First-principles data

| Compound | Case | Theory | Remark | Bader charge of the Zr atom [e] | Total Bader charge of the ligands [e] | Outward displacement of the Zr atom [Å] | Length of the Zr atom's shortest bond to the surface [Å] | Number of the Zr atom's remaining bonds to the surface |
|---|---|---|---|---|---|---|---|---|
| fluorinated monoclinic ZrO2(-111), with 18.0 F per nm² | top Zr atom (originally bonded to 6 F; already out on the surface, 6.4 Å from its lattice site) carrying 3 tfac (the surface has 3 F fewer; tfac = trifluoroacetylacetonate), in a rebuilt form of the surface, 1.33 nm² cell | r2SCAN+rVV10 | crowded by its periodic images; includes a rearrangement of the surface; the surface has many rebuilt forms, and lower ones may exist; the surface is metastable, as it has a lower form | 2.79 | -1.82 | 0.31 | 2.13 | 2 |